Measurements on Si0.5Ge0.5 (alloy, amorphous) find an optical gap of 1.45 eV (film, hydrogenated a-Si,Ge:H, about 50 at.% Ge, glow discharge, Tauc plot). HSE06@PBE gives the (001) SiGe surface [Pmma] (16.8 Å slab, dangling bonds saturated with H) a computed band gap of 1.42 eV.